HSE gives Na2LaYTe2S2 (P2/m) (remark: doubtful: it includes the strain energy of another functional's geometry) a Na₂LaYS₄–Na₂LaYTe₄ mixing energy (P2/m endmembers as reference) of 74.34 meV/atom.